Computed values

PET-OMat-S (machine-learned potential) run on MnCo2Al (Fm-3m) finished: lowest q = 0 optical phonon frequency ν_opt (minus sign if imaginary) = 232.8 cm-1
MACE-MPA-0 (machine-learned potential) run on LaNbAl4 intermetallic (F-43m) finished: lowest q = 0 optical phonon frequency ν_opt (minus sign if imaginary) = 99.27 cm-1